Calculated properties

wurtzite CoO(0001) with 5.7 bridging OH per nm² (a model of cobalt's native oxide) versus amorphous SiO2 with 4.1 OH per nm², initial uptake of dicarbonyl(cyclopentadienyl)(ethyl)ruthenium with no inhibitor, precursor at 10 Pa / transition-state theory on HSE06-D3(BJ)//r2SCAN+rVV10 (no better than guessing on published processes) (remark: r2SCAN+rVV10 missed its lab check on sticking probabilities; first steps on ideal surfaces, not a film's selectivity; one patch of a glass that a learned potential made; the limits are for a further step that takes 1 s or no time; the slab has a lower form; this approach missed its lab check on selectivity; uptake on SiO2 is rough) / lower end of the estimated range of log10 of the oxidised Co versus SiO₂ uptake-rate ratio at 150 °C: -6.5 / lower end of the estimated range of log10 of the oxidised Co versus SiO₂ uptake-rate ratio at 250 °C: -7.9 / lower end of the estimated range of log10 of the oxidised Co versus SiO₂ uptake-rate ratio at 350 °C: -8.0 / upper bound of the log10 uptake-rate ratio of oxidised Co to SiO₂ at 150 °C: -5.4 / upper bound of the log10 uptake-rate ratio of oxidised Co to SiO₂ at 250 °C: -4.5 / upper bound of the log10 uptake-rate ratio of oxidised Co to SiO₂ at 350 °C: -3.9